r²SCAN gives Cu [Fm-3m, no. 225] (relaxed shear on the (111) plane in the [11-2] direction at a fixed hydrostatic pressure of −2 GPa, stress and strain measured from equilibrium at that pressure) a shortest Cu–Cu bond length at peak stress among bonds present in the unstrained crystal of 2.49 Å and a longest Cu–Cu bond length at peak stress (bonds as defined in the unstrained crystal) of 2.68 Å.